With r2SCAN+rVV10 on rev-vdW-DF2 geometries, we obtain for an ordered monolayer of the carboxylic acid C9H18O2 (R-COOH → RCOO* + H*, R = octyl, H* on a surface anion) on TiO$_2$ (anatase, (101) surface, no adsorbates) (2.58 molecules per nm², 1 per cell) (remark: this kind of calculation missed its lab check; such changes were mostly too negative) a Φ$_{coated}$ − Φ$_{uncoated}$ (step in E$_{vac}$ at zero band bending) of -1.35 eV.
Calculations on an ordered monolayer of the thiol C18H38S (R-SH → RS* + ½ H2, R = octadecyl) on unmodified copper (100) (4.51 molecules per nm², 2 per cell) with BEEF-vdW on rev-vdW-DF2 geometries (remark: this kind of calculation missed its lab check; without the metal adatoms that real thiolates bind; such changes were mostly too negative) yield a Φ$_{coated}$ − Φ$_{uncoated}$ of -1.74 eV.
With rev-vdW-DF2, we obtain for an ordered monolayer of the sulfonic acid C4H10O3S (R-SO3H → RSO3* + H*, R = butyl, H* on a surface anion) on pristine m-WO$_3$(001) (3.69 molecules per nm², 2 per cell) (remark: this kind of calculation missed its lab check; such changes were mostly too negative; protons moved, so the layer isn't quite the equation's product) a Φ$_{coated}$ − Φ$_{uncoated}$ (step in E$_{vac}$ at zero band bending) of -1.01 eV.
With BEEF-vdW on rev-vdW-DF2 geometries, we obtain for an ordered monolayer of the thiol C6H5F9S (R-SH → RS* + H*, R = 1H,1H,2H,2H-perfluorohexyl, H* on a surface anion) on pristine m-HfO$_2$(-111) (2.29 molecules per nm², 1 per cell) (remark: this kind of calculation missed its lab check; such changes were mostly too negative) a Φ$_{coated}$ − Φ$_{uncoated}$ (step in E$_{vac}$ at zero band bending) of -0.46 eV.